First-principles data

crystal & space group & theory & result \\
\hline
Mg$_2$P$_2$Rh$_5$Sn & P4/mbm & DFT-r2SCAN & permittivity at 633 nm (ε1) 0.18; permittivity at 633 nm (ε2) 15 \\
FrIF$_4$ & I4/mcm & DFT-HSE06 & calculated band gap 4.60 eV \\
CuMn$_4$O$_8$ & C2/m & DFT-r2SCAN & mean spins with what they induce (Cu) 0.77 μB \\
CsLaMo$_2$O$_8$ & P$\bar{3}$m1 & DFT-HSE06 & calculated band gap 5.65 eV \\
MoP & P-6m2 & DFT-r2SCAN & plasma frequency 5.51 eV; rms Fermi velocity 6.73 ×10⁵ m/s; resistivity times mean free path 11.4 ×10⁻¹⁶ Ω m²; lowest plasma frequency 5.21 eV; highest plasma frequency 6.06 eV; resistivity times mean free path along best axis 9.17 ×10⁻¹⁶ Ω m² \\
LiClO$_4$·3H$_2$O & P6$_3$mc & r2SCAN+rVV10 & electron mass (in the ab plane) 0.57 m_e; electron mass (along c) 0.63 m_e \\
(NH4)2VF5 & Pnma & r2SCAN+U+rVV10 shifted to the HSE06 gap & onset of direct absorption at 1 per μm 6.28 eV; calculated onset above band gap 2.49 eV; onset of direct absorption at 10 per μm 7.49 eV; direct absorption at 589 nm 0.00 per μm; efficiency of an ideal solar cell 0.5 μm thick by direct absorption 0.0 % \\
NaO$_4$PbRb$_3$ & P2$_1$/c & DFT-r2SCAN & bulk modulus 34 GPa \\
Ca$_2$HfS$_4$ & Pbam & DFT-r2SCAN & electron mass (along c) 0.27 m_e; electron mass (along a) 1.3 m_e; electron mass (along b) 3.5 m_e \\
Ag$_2$AsPSe$_4$ & P1 & r2SCAN+rVV10 & mean Bader charge (Ag) 0.31 e; mean Bader charge (As) 0.53 e; mean Bader charge (P) 0.37 e; mean Bader charge (Se) -0.38 e \\
Co$_3$GeMg$_2$ & R$\bar{3}$m & DFT-r2SCAN & largest spin moment within a sphere 1.64 μB \\
O$_{12}$Rb$_2$SnW$_3$ & C2 & r2SCAN shifted to the HSE06 gap & onset of direct absorption at 1 per μm 4.63 eV; calculated onset above band gap 0.20 eV; onset of direct absorption at 10 per μm 5.08 eV; direct absorption at 589 nm 0.00 per μm; efficiency of an ideal solar cell 0.5 μm thick by direct absorption 0.0 % \\
AgCaF$_6$ & P$\bar{1}$ & r2SCAN shifted to the HSE06 gap & refractive index at long wavelengths 2.09; electronic permittivity 4.35; refractive index at 589 nm 3.01; birefringence at long wavelengths 0.720; birefringence at 589 nm 2.498; onset of direct absorption at 1 per μm 2.29 eV \\
C$_3$H$_6$N$_8$Na$_2$O$_4$ & P$\bar{1}$ & r2SCAN+rVV10 & electron density of states mass 8.6 m_e; effective density of conduction states at 300 K 6.3e+20 per cm³; distance to the next conduction band 0.13 eV; hole mass 16 m_e; hole density of states mass 17 m_e; effective density of valence states at 300 K 1.7e+21 per cm³ \\
BGaIr & Cmcm & DFT-r2SCAN & plasma frequency 4.05 eV; rms Fermi velocity 5.26 ×10⁵ m/s; resistivity times mean free path 17.2 ×10⁻¹⁶ Ω m²; lowest plasma frequency 3.01 eV; highest plasma frequency 5.35 eV; resistivity times mean free path along best axis 11.5 ×10⁻¹⁶ Ω m² \\
F$_6$FeHHg & P1 & r2SCAN+U & electron effective mass 0.89 m_e \\